Simulation summary

| Compound | Space group | System | Method | Remark | Result |
|---|---|---|---|---|---|
| CuSn2 (001) | Pnma | 11.7 Å slab | LDA | doubtful | density of states within about 0.2 eV of the Fermi level 0.483 states/eV per atom |
| NbRhAu | I4mm | (110) surface, 7.1 Å film | WC | - | density of states within about 0.2 eV of the Fermi level 0.780 states/eV per atom |
| MgAg3 | P63/mmc | - | r²SCAN+SOC | - | density of states within about 0.2 eV of the Fermi level 0.252 states/eV per atom |
| Sc2IrAg | Fm-3m | (110) surface, 9.3 Å film | PBEsol | - | density of states within about 0.2 eV of the Fermi level 0.673 states/eV per atom |
| TaPt4 | I4/m | - | HISS | - | density of states within about 0.2 eV of the Fermi level 0.729 states/eV per atom |
| YCu4 (001) | I4/mmm | 6.7 Å slab | HISS | - | density of states within about 0.2 eV of the Fermi level 0.323 states/eV per atom |
| RhPdAs | - | (10-10)-oriented slab, about 11 Å thick, orientation given in the ordered crystal's axes, with platinum in place of the outermost palladium | HSE06 | - | density of states within about 0.2 eV of the Fermi level 0.204 states/eV per atom |
| Sc6Ru5Sn (001) | Immm | 20.3 Å slab | HSE06 | - | density of states within about 0.2 eV of the Fermi level 0.509 states/eV per atom |
| Ti3Mo2Pt (110) | P4/mmm | 4.4 Å slab | LDA | - | density of states within about 0.2 eV of the Fermi level 1.547 states/eV per atom |
| Pd2AgZn6 (10-10) | P-62m | 6.4 Å slab | r2SCAN | - | density of states within about 0.2 eV of the Fermi level 0.383 states/eV per atom |
| Cs2FeF6 | P-3m1 | - | PBEsol | - | density of states within about 0.2 eV of the Fermi level 0.612 states/eV per atom; spin polarisation near the Fermi level 95.80 %; largest spin moment on one atom 3.166 μB |
| TaMoN | P4/nmm | (110) surface, 4.3 Å film | r2SCAN | - | density of states within about 0.2 eV of the Fermi level 0.490 states/eV per atom |
| CeCoGe3 (100) | I4mm | 6.4 Å slab | optPBE-vdW | - | density of states within about 0.2 eV of the Fermi level 1.545 states/eV per atom; spin polarisation near the Fermi level 60.11 %; largest spin moment on one atom 0.691 μB |
| WCo5 (10-10) | P-62m | 3.8 Å slab | r2SCAN | - | density of states within about 0.2 eV of the Fermi level 1.108 states/eV per atom; spin polarisation near the Fermi level -15.92 %; largest spin moment on one atom 1.955 μB |
| Cs2RbNbOF5 (100) | I4mm | 13.3 Å slab | AM05 | doubtful: the average over energy may be far from the value at the Fermi level itself, and can even change the other way | density of states within about 0.2 eV of the Fermi level 0.544 states/eV per atom |
| YMn2GeSi (100) | I4mm | 7.7 Å slab | PBEsol | - | density of states within about 0.2 eV of the Fermi level 0.667 states/eV per atom; spin polarisation near the Fermi level -16.45 %; largest spin moment on one atom 2.723 μB |
| VHf2NbC4 (010) | C2/m | 6.3 Å slab | r2SCAN | - | density of states within about 0.2 eV of the Fermi level 0.330 states/eV per atom |
| Ag2Sn | - | (100)-oriented slab, roughly 7 Å in thickness, outermost Sn sites occupied by Zr | HISS | doubtful | density of states within about 0.2 eV of the Fermi level 0.448 states/eV per atom |
| Mg4La2PtPd | Amm2 | - | PBEsol | - | density of states within about 0.2 eV of the Fermi level 0.564 states/eV per atom; shear modulus (Hill average) 28.86 GPa; Young's modulus (Hill average) 74.96 GPa; Poisson's ratio (Hill average) 0.299; longitudinal speed of sound in a polycrystal 4.052 km/s; transverse speed of sound in a polycrystal 2.171 km/s |
| Ti8Ir2Ga (110) | C2/m | 12.3 Å slab | HSE06 | - | density of states within about 0.2 eV of the Fermi level 0.562 states/eV per atom |
| MgCoZn12 (100) | C2/m | 10.4 Å slab | r2SCAN | - | density of states within about 0.2 eV of the Fermi level 0.281 states/eV per atom |
| Y4PtZn2Al (11-20) | R-3m | 7.5 Å slab | r²SCAN+SOC | - | density of states within about 0.2 eV of the Fermi level 0.696 states/eV per atom |
| TiZn (101) | P4/mmm | 13.5 Å slab | PBEsol | - | density of states within about 0.2 eV of the Fermi level 1.210 states/eV per atom |
| V3Al (110) | P4/mmm | 6.5 Å slab | r2SCAN | - | density of states within about 0.2 eV of the Fermi level 1.128 states/eV per atom |
| In2Te (010) | Cmcm | 19.4 Å slab | r²SCAN+SOC | - | density of states within about 0.2 eV of the Fermi level 0.324 states/eV per atom |
| CaCoSi | P4/nmm | (100) surface, 5.8 Å film | PBEsol | - | density of states within about 0.2 eV of the Fermi level 0.641 states/eV per atom |
| LaNbMnGe2 | I-4m2 | - | HSE06 | - | density of states within about 0.2 eV of the Fermi level 0.290 states/eV per atom; spin polarisation near the Fermi level -37.91 %; largest spin moment on one atom 4.025 μB |
| Fe7Ni2 | - | (0001)-oriented slab, ≈7-Å-thick layer, film plane {111} in the underlying cubic frame | PBEsol | - | density of states within about 0.2 eV of the Fermi level 1.336 states/eV per atom; spin polarisation near the Fermi level -52.00 %; largest spin moment on one atom 2.790 μB |
| YRh2Sn (100) | I4/mmm | 6.7 Å slab | TM | doubtful | density of states within about 0.2 eV of the Fermi level 0.676 states/eV per atom |
| Y5Zn | P4/mmm | - | vdW-DF-C09 | - | density of states within about 0.2 eV of the Fermi level 1.265 states/eV per atom |
| Pt2Pd3Cu (110) | P4/mmm | 5.8 Å slab | vdW-DF3-opt2 | - | density of states within about 0.2 eV of the Fermi level 1.609 states/eV per atom |
| TiCoNi2Si2 (001) | P2_1/m | 13.9 Å slab | HISS | - | density of states within about 0.2 eV of the Fermi level 0.372 states/eV per atom |